DFT results

| formula | case | theory | remark | standard potential E° vs. SHE [V] |
|---|---|---|---|---|
| aqueous half-reaction [Ru(OH)4(H2O)2] + H⁺ + e⁻ ⇌ [Ru(OH)3(H2O)3] | - | ωB97M-V/SMD//B3LYP-D4 with no outer waters | this method missed its lab check; the method's mean absolute error on like measurements is 0.49 V | 0.75 |
| aqueous half-reaction [CeO(H2O)6]²⁺ + H2O + H⁺ + e⁻ ⇌ [Ce(OH)(H2O)7]²⁺ | - | ωB97M-V/C-PCM//B3LYP-D4 with no outer waters | the same calculation in ωB97M-V/SMD missed its lab check | 1.61 |
| aqueous half-reaction [Ru(C6H5N3)(H2O)5]³⁺ + e⁻ ⇌ [Ru(C6H5N3)(H2O)5]²⁺ | ligand, in any protonation state: benzotriazole | r2SCAN-D4/SMD//B3LYP-D4 with no outer waters and a literature proton hydration energy | the same calculation in ωB97M-V/SMD missed its lab check; the method's mean absolute error on like measurements is 0.26 V | 0.69 |
| aqueous half-reaction [Cu(OH)3(H2O)] + e⁻ ⇌ [Cu(OH)3(H2O)]⁻ | - | PBE0-D3(BJ)/SMD//B3LYP-D4 with no outer waters and a literature proton hydration energy | the same calculation in ωB97M-V/SMD missed its lab check; the method's mean absolute error on like measurements is 0.38 V | 1.20 |